Computed values

AlTaNb (Imma, orthorhombic); HSE06 (remark: without LO-TO splitting); top zone-centre optical mode: 511 cm⁻¹